According to DFT-PBE, a sheet of CoCrS2Br2 (-0.5% biaxial strain in its plane) has a net magnetization of 0.50 μ_B/atom.
According to DFT-r2SCAN, MnSiN2 (Pna21) (+1.2% biaxial strain in the (001) plane) has a net magnetization of 0.00 μ_B/atom.
According to DFT-r2SCAN, Li2Mn2Si2O7 (#40) has a net magnetization of 0.00 μ_B/atom.
According to DFT-PBE, a two-dimensional crystal of CoMoS2Se2 (uniaxial strain of +3% in the sheet plane, transverse to the shortest primitive vector) has a net magnetization of 0.16 μ_B/atom.